Electrons as charge carriers in terbium magnesium germanide Tb2MgGe2 in P4/mbm was studied in r2SCAN + spin-orbit coupling (remark: The undoped crystal's own electrons and holes change the coefficient by 10 μV/K or more up to 10²¹ per cm³ at 300 K, up to 10²¹ at 600 K and up to 10²¹ at 900 K, and the second set's often at heavier doping and lower temperature too. Those values, of which some even have their sign reversed, hang on the overlap, and on giving electrons and holes the same relaxation time. r2SCAN can close a real gap. In the DFT code and without spin-orbit coupling, HSE06 gives these bands no gap), where its absolute Seebeck coefficient S(T = 300 K) at doping level N = 1e+18 cm⁻³ equals 3 μV/K, its absolute Seebeck coefficient S(T = 300 K) at doping level N = 1e+19 cm⁻³ equals 3 μV/K, its absolute Seebeck coefficient S(T = 300 K) at doping level N = 1e+20 cm⁻³ equals 3 μV/K and its absolute Seebeck coefficient S(T = 300 K) at doping level N = 1e+21 cm⁻³ equals 2 μV/K.
Within HSE06 + spin-orbit coupling, electrons as charge carriers in strontium zirconium oxide Sr6ZrO8 in Fm-3m is found to have an absolute Seebeck coefficient S(T = 300 K) at doping level N = 1e+18 cm⁻³ of -422 μV/K, an absolute Seebeck coefficient S(T = 300 K) at doping level N = 1e+19 cm⁻³ of -233 μV/K, an absolute Seebeck coefficient S(T = 300 K) at doping level N = 1e+20 cm⁻³ of -122 μV/K and an absolute Seebeck coefficient S(T = 300 K) at doping level N = 1e+21 cm⁻³ of -52 μV/K.
P-type transport in celestine (SrSO4) in Pnma was studied in HSE06 + spin-orbit coupling, where its absolute Seebeck coefficient S(T = 300 K) at doping level N = 1e+18 cm⁻³ equals 718 μV/K, its absolute Seebeck coefficient S(T = 300 K) at doping level N = 1e+19 cm⁻³ equals 520 μV/K, its absolute Seebeck coefficient S(T = 300 K) at doping level N = 1e+20 cm⁻³ equals 322 μV/K and its absolute Seebeck coefficient S(T = 300 K) at doping level N = 1e+21 cm⁻³ equals 137 μV/K.
P-type transport in silver tin telluride Ag2SnTe3 in Cmc2_1 was studied in HSE06 + spin-orbit coupling, where its absolute Seebeck coefficient S(T = 300 K) at doping level N = 1e+18 cm⁻³ equals 398 μV/K, its absolute Seebeck coefficient S(T = 300 K) at doping level N = 1e+19 cm⁻³ equals 218 μV/K, its absolute Seebeck coefficient S(T = 300 K) at doping level N = 1e+20 cm⁻³ equals 93 μV/K and its absolute Seebeck coefficient S(T = 300 K) at doping level N = 1e+21 cm⁻³ equals 30 μV/K.
P-type transport in SrPS4 in P-1 was studied in r2SCAN + spin-orbit coupling, where its absolute Seebeck coefficient S(T = 300 K) at doping level N = 1e+18 cm⁻³ equals 500 μV/K, its absolute Seebeck coefficient S(T = 300 K) at doping level N = 1e+19 cm⁻³ equals 305 μV/K, its absolute Seebeck coefficient S(T = 300 K) at doping level N = 1e+20 cm⁻³ equals 137 μV/K and its absolute Seebeck coefficient S(T = 300 K) at doping level N = 1e+21 cm⁻³ equals 37 μV/K.
Electrons as charge carriers in barium magnesium germanide Ba3MgGe2 in Ibam was studied in r2SCAN + spin-orbit coupling (remark: The undoped crystal's own electrons and holes change the coefficient by 10 μV/K or more up to 10¹⁹ per cm³ at 600 K and up to 10²⁰ at 900 K, and the second set's often at heavier doping and lower temperature too. Those values hang on the gap, and on giving electrons and holes the same relaxation time. r2SCAN usually makes a gap too narrow. HSE06 gives these bands a gap of 0.46 eV), where its absolute Seebeck coefficient S(T = 300 K) at doping level N = 1e+18 cm⁻³ equals -363 μV/K, its absolute Seebeck coefficient S(T = 300 K) at doping level N = 1e+19 cm⁻³ equals -181 μV/K, its absolute Seebeck coefficient S(T = 300 K) at doping level N = 1e+20 cm⁻³ equals -63 μV/K and its absolute Seebeck coefficient S(T = 300 K) at doping level N = 1e+21 cm⁻³ equals -56 μV/K.
Within HSE06, p-type transport in Sm2O2(CN2) in P-3m1 is found to have an absolute Seebeck coefficient S(T = 300 K) at doping level N = 1e+18 cm⁻³ of 725 μV/K, an absolute Seebeck coefficient S(T = 300 K) at doping level N = 1e+19 cm⁻³ of 526 μV/K, an absolute Seebeck coefficient S(T = 300 K) at doping level N = 1e+20 cm⁻³ of 328 μV/K and an absolute Seebeck coefficient S(T = 300 K) at doping level N = 1e+21 cm⁻³ of 136 μV/K.
Within r2SCAN + spin-orbit coupling, electrons as charge carriers in sodium gallium chromium oxide NaGaCr2O8 in C2/m is found to have an absolute Seebeck coefficient S(T = 300 K) at doping level N = 1e+18 cm⁻³ of -684 μV/K, an absolute Seebeck coefficient S(T = 300 K) at doping level N = 1e+19 cm⁻³ of -486 μV/K, an absolute Seebeck coefficient S(T = 300 K) at doping level N = 1e+20 cm⁻³ of -290 μV/K and an absolute Seebeck coefficient S(T = 300 K) at doping level N = 1e+21 cm⁻³ of -117 μV/K.
Electrons as charge carriers in ordered Sr0.5Ca0.5MgSn in P3m1 was studied in r2SCAN + spin-orbit coupling (remark: The undoped crystal's own electrons and holes change the coefficient by 10 μV/K or more up to 10²⁰ per cm³ at 300 K, up to 10²⁰ at 600 K and up to 10²⁰ at 900 K, and the second set's often at heavier doping and lower temperature too. Those values hang on the overlap, and on giving electrons and holes the same relaxation time. r2SCAN can close a real gap. HSE06 gives these bands no gap), where its absolute Seebeck coefficient S(T = 300 K) at doping level N = 1e+18 cm⁻³ equals -26 μV/K, its absolute Seebeck coefficient S(T = 300 K) at doping level N = 1e+19 cm⁻³ equals -26 μV/K, its absolute Seebeck coefficient S(T = 300 K) at doping level N = 1e+20 cm⁻³ equals -28 μV/K and its absolute Seebeck coefficient S(T = 300 K) at doping level N = 1e+21 cm⁻³ equals -24 μV/K.
Electrons in Sc6WO12 in R-3 was studied in r2SCAN + spin-orbit coupling (remark: The electrons are so heavy that they may hop rather than move in bands, which the calculation assumes), where its absolute Seebeck coefficient S(T = 300 K) at doping level N = 1e+18 cm⁻³ equals -758 μV/K, its absolute Seebeck coefficient S(T = 300 K) at doping level N = 1e+19 cm⁻³ equals -560 μV/K, its absolute Seebeck coefficient S(T = 300 K) at doping level N = 1e+20 cm⁻³ equals -360 μV/K and its absolute Seebeck coefficient S(T = 300 K) at doping level N = 1e+21 cm⁻³ equals -156 μV/K.
Electrons as charge carriers in SbTeSe in C2/m was studied in r2SCAN + spin-orbit coupling (remark: The undoped crystal's own electrons and holes change the coefficient by 10 μV/K or more up to 10¹⁹ per cm³ at 300 K, up to 10²⁰ at 600 K and up to 10²⁰ at 900 K, and the second set's often at heavier doping and lower temperature too. Those values, of which some even have their sign reversed, hang on the overlap, and on giving electrons and holes the same relaxation time. r2SCAN can close a real gap. HSE06 gives these bands a gap of 0.21 eV), where its absolute Seebeck coefficient S(T = 300 K) at doping level N = 1e+18 cm⁻³ equals -10 μV/K, its absolute Seebeck coefficient S(T = 300 K) at doping level N = 1e+19 cm⁻³ equals -66 μV/K, its absolute Seebeck coefficient S(T = 300 K) at doping level N = 1e+20 cm⁻³ equals -55 μV/K and its absolute Seebeck coefficient S(T = 300 K) at doping level N = 1e+21 cm⁻³ equals -35 μV/K.
Within r2SCAN + spin-orbit coupling, holes in CuSnIrS4 in Imma (remark: The undoped crystal's own electrons and holes change the coefficient by 10 μV/K or more up to 10¹⁹ per cm³ at 900 K, and the second set's often at heavier doping and lower temperature too. Those values hang on the gap, and on giving electrons and holes the same relaxation time. r2SCAN usually makes a gap too narrow. HSE06 gives these bands a gap of 1.54 eV) is found to have an absolute Seebeck coefficient S(T = 300 K) at doping level N = 1e+18 cm⁻³ of 586 μV/K, an absolute Seebeck coefficient S(T = 300 K) at doping level N = 1e+19 cm⁻³ of 388 μV/K, an absolute Seebeck coefficient S(T = 300 K) at doping level N = 1e+20 cm⁻³ of 199 μV/K and an absolute Seebeck coefficient S(T = 300 K) at doping level N = 1e+21 cm⁻³ of 54 μV/K.
Within r2SCAN + spin-orbit coupling, holes in Ba3Hf2O7 in I4/mmm is found to have an absolute Seebeck coefficient S(T = 300 K) at doping level N = 1e+18 cm⁻³ of 734 μV/K, an absolute Seebeck coefficient S(T = 300 K) at doping level N = 1e+19 cm⁻³ of 536 μV/K, an absolute Seebeck coefficient S(T = 300 K) at doping level N = 1e+20 cm⁻³ of 340 μV/K and an absolute Seebeck coefficient S(T = 300 K) at doping level N = 1e+21 cm⁻³ of 160 μV/K.
Within r2SCAN + spin-orbit coupling, p-type transport in BaCuSi2P3 in P2_1/m (remark: The undoped crystal's own electrons and holes change the coefficient by 10 μV/K or more up to 10¹⁸ per cm³ at 900 K, and the second set's often at heavier doping and lower temperature too. Those values hang on the gap, and on giving electrons and holes the same relaxation time. r2SCAN usually makes a gap too narrow. HSE06 gives these bands a gap of 1.13 eV) is found to have an absolute Seebeck coefficient S(T = 300 K) at doping level N = 1e+18 cm⁻³ of 458 μV/K, an absolute Seebeck coefficient S(T = 300 K) at doping level N = 1e+19 cm⁻³ of 264 μV/K, an absolute Seebeck coefficient S(T = 300 K) at doping level N = 1e+20 cm⁻³ of 102 μV/K and an absolute Seebeck coefficient S(T = 300 K) at doping level N = 1e+21 cm⁻³ of 27 μV/K.
Electrons as charge carriers in C8H4O4Sn in C2 was studied in HSE06 + spin-orbit coupling, where its absolute Seebeck coefficient S(T = 300 K) at doping level N = 1e+18 cm⁻³ equals -654 μV/K, its absolute Seebeck coefficient S(T = 300 K) at doping level N = 1e+19 cm⁻³ equals -456 μV/K, its absolute Seebeck coefficient S(T = 300 K) at doping level N = 1e+20 cm⁻³ equals -258 μV/K and its absolute Seebeck coefficient S(T = 300 K) at doping level N = 1e+21 cm⁻³ equals -62 μV/K.
Within r2SCAN + spin-orbit coupling, p-type transport in La4N2Te2S in C2/m (remark: The undoped crystal's own electrons and holes change the coefficient by 10 μV/K or more up to 10¹⁹ per cm³ at 900 K, and the second set's often at heavier doping and lower temperature too. Those values hang on the gap, and on giving electrons and holes the same relaxation time. r2SCAN usually makes a gap too narrow. HSE06 gives these bands a gap of 1.10 eV) is found to have an absolute Seebeck coefficient S(T = 300 K) at doping level N = 1e+18 cm⁻³ of 467 μV/K, an absolute Seebeck coefficient S(T = 300 K) at doping level N = 1e+19 cm⁻³ of 274 μV/K, an absolute Seebeck coefficient S(T = 300 K) at doping level N = 1e+20 cm⁻³ of 115 μV/K and an absolute Seebeck coefficient S(T = 300 K) at doping level N = 1e+21 cm⁻³ of 44 μV/K.
Electrons as charge carriers in YAB (YAl3(BO3)4) was studied in r2SCAN + spin-orbit coupling, where its absolute Seebeck coefficient S(T = 300 K) at doping level N = 1e+18 cm⁻³ equals -724 μV/K, its absolute Seebeck coefficient S(T = 300 K) at doping level N = 1e+19 cm⁻³ equals -526 μV/K, its absolute Seebeck coefficient S(T = 300 K) at doping level N = 1e+20 cm⁻³ equals -328 μV/K and its absolute Seebeck coefficient S(T = 300 K) at doping level N = 1e+21 cm⁻³ equals -136 μV/K.
Within HSE06 + spin-orbit coupling, electrons as charge carriers in lithium ytterbium aluminum fluoride LiYbAlF6 in P-31c is found to have an absolute Seebeck coefficient S(T = 300 K) at doping level N = 1e+18 cm⁻³ of -416 μV/K, an absolute Seebeck coefficient S(T = 300 K) at doping level N = 1e+19 cm⁻³ of -223 μV/K and an absolute Seebeck coefficient S(T = 300 K) at doping level N = 1e+20 cm⁻³ of -73 μV/K.
Within HSE06 + spin-orbit coupling, p-type transport in In3AsTeSe2 in Cm is found to have an absolute Seebeck coefficient S(T = 300 K) at doping level N = 1e+18 cm⁻³ of 500 μV/K, an absolute Seebeck coefficient S(T = 300 K) at doping level N = 1e+19 cm⁻³ of 308 μV/K, an absolute Seebeck coefficient S(T = 300 K) at doping level N = 1e+20 cm⁻³ of 147 μV/K and an absolute Seebeck coefficient S(T = 300 K) at doping level N = 1e+21 cm⁻³ of 27 μV/K.
P-type transport in natisite-type Li2TiSiO5 was studied in HSE06 + spin-orbit coupling, where its absolute Seebeck coefficient S(T = 300 K) at doping level N = 1e+18 cm⁻³ equals 553 μV/K, its absolute Seebeck coefficient S(T = 300 K) at doping level N = 1e+19 cm⁻³ equals 356 μV/K, its absolute Seebeck coefficient S(T = 300 K) at doping level N = 1e+20 cm⁻³ equals 172 μV/K and its absolute Seebeck coefficient S(T = 300 K) at doping level N = 1e+21 cm⁻³ equals 50 μV/K.
Within HSE06 + spin-orbit coupling, holes in Al2S3 in I41/amd is found to have an absolute Seebeck coefficient S(T = 300 K) at doping level N = 1e+18 cm⁻³ of 631 μV/K, an absolute Seebeck coefficient S(T = 300 K) at doping level N = 1e+19 cm⁻³ of 433 μV/K, an absolute Seebeck coefficient S(T = 300 K) at doping level N = 1e+20 cm⁻³ of 235 μV/K and an absolute Seebeck coefficient S(T = 300 K) at doping level N = 1e+21 cm⁻³ of 44 μV/K.
P-type transport in CaPo in Fm-3m was studied in r2SCAN + spin-orbit coupling (remark: The undoped crystal's own electrons and holes change the coefficient by 10 μV/K or more up to 10¹⁸ per cm³ at 900 K, and the second set's often at heavier doping and lower temperature too. Those values hang on the gap, and on giving electrons and holes the same relaxation time. r2SCAN usually makes a gap too narrow. HSE06 gives these bands a gap of 1.21 eV), where its absolute Seebeck coefficient S(T = 300 K) at doping level N = 1e+18 cm⁻³ equals 400 μV/K, its absolute Seebeck coefficient S(T = 300 K) at doping level N = 1e+19 cm⁻³ equals 210 μV/K and its absolute Seebeck coefficient S(T = 300 K) at doping level N = 1e+20 cm⁻³ equals 69 μV/K.
Within HSE06 + spin-orbit coupling, electrons as charge carriers in ordered Ga0.875Al0.125Sb in F-43m is found to have an absolute Seebeck coefficient S(T = 300 K) at doping level N = 1e+18 cm⁻³ of -223 μV/K, an absolute Seebeck coefficient S(T = 300 K) at doping level N = 1e+19 cm⁻³ of -169 μV/K and an absolute Seebeck coefficient S(T = 300 K) at doping level N = 1e+20 cm⁻³ of -70 μV/K.
P-type transport in BaGeTeO6 in P-31c was studied in r2SCAN + spin-orbit coupling (remark: The holes are so heavy that they may hop rather than move in bands, which the calculation assumes), where its absolute Seebeck coefficient S(T = 300 K) at doping level N = 1e+18 cm⁻³ equals 770 μV/K, its absolute Seebeck coefficient S(T = 300 K) at doping level N = 1e+19 cm⁻³ equals 571 μV/K, its absolute Seebeck coefficient S(T = 300 K) at doping level N = 1e+20 cm⁻³ equals 374 μV/K and its absolute Seebeck coefficient S(T = 300 K) at doping level N = 1e+21 cm⁻³ equals 180 μV/K.